{"formula": "cubic AlFeIr2", "sg": "Fm-3m", "xc": "r²SCAN", "cell volume per atom [Å3/atom]": 14}
{"formula": "K2PuBr5", "sg": "Pnma", "xc": "r²SCAN+U", "cell volume per atom [Å3/atom]": 32}